compound; symmetry; case; functional; remark; W_sep(with Ni) − W_sep(pure) per Ni atom for rigid cleavage [eV]; rigid-block cohesive strength estimated at the separation of maximum traction in r2SCAN [GPa]; relative change in peak traction compared with the pure crystal, estimated at the r2SCAN peak opening [%]
cubic TiN; Fm-3m, cubic; (100) cleavage through a layer of substitutional Ni on Ti sites, 2.79 Ni per nm² or 1 per 4 primitive cells of the plane, neutral cell, cut between atomic planes 2.12 Å apart, with Ti and N outermost on both sides; r²SCAN+rVV10 on r²SCAN geometries; not checked against measurements; -0.16; 32.3; -4.8